Simulation summary

| crystal | symmetry | system | method | calculated band gap [eV] |
|---|---|---|---|---|
| chromium niobium sulfide CrNb3S6 | P6_322 | (10-10)-plane biaxial strain: +1.5% | r²SCAN | 0.00 |
| GeSb2STe3 | - | 2D sheet, +3% in-plane uniaxial strain perpendicular to the shortest lattice vector | HSE03 | 0.43 |
| palladium nickel germanide PdNiGe2 | Pmn2_1 | - | LDA | 0.00 |
| molybdenum chromium oxide MoCr3O8 | P2/m | - | GGA-PBEsol | 0.00 |